crystal; symmetry; system; functional; remark; Arrhenius activation energy at 300 °C of the net-transport (not tracer) diffusivity of Ti (along b) [eV]; log10 of the net-transport (not tracer) diffusivity of Ti in cm²/s at 100 °C (along b); log10 of the net-transport (not tracer) diffusivity of Ti in cm²/s at 300 °C (along b); log10 of the net-transport (not tracer) diffusivity of Ti in cm²/s at 400 °C (along b)
TiSi2; Cmcm; stoichiometric crystal; PBEsol + transition-state theory with r²SCAN vibrations; "the same calculation in r2SCAN missed its lab check on diffusion in compounds; leaves out a mechanism that could be faster; a lower path may exist"; 5.27; -69.1; -44.3; -37.4